According to r2SCAN+rVV10, the reaction N-H* + BMe3 → N-BMe2* + CH4 (first ligand exchange) on NH$_2$/NH-terminated β-Si$_3$N$_4$(0001) (6.0 and 6.0 nm⁻², respectively) (1.50 nm² cell) (remark: charges from the smooth valence density) has a Bader charge of the reacting N atom at the transition state of -1.88 e, a Bader charge of the reacting H atom at the transition state of 0.33 e, a Bader charge of the reacting B atom at the transition state of 2.03 e and a Bader charge of the reacting C atom at the transition state of -0.48 e.
According to r2SCAN+rVV10, the etch step (*NH)SiF3 + HF(g) → *NH2 + SiF4(g) (HF breaking the last Si-N back bond) on α-cristobalite SiO$_2$ cut along the (101) plane and hydroxylated to 4.9 Q³ Si–OH groups per nm² (1.63 nm² cell) (remark: the reference surface relaxed to a lower form; the saddle covers only part of the step; charges from the smooth valence density) has a Bader charge of the reacting N atom at the transition state of -1.86 e, a Bader charge of the reacting Si atom at the transition state of 3.24 e, a Bader charge of the reacting F atom at the transition state of -0.77 e and a Bader charge of the reacting H atom at the transition state of 0.62 e.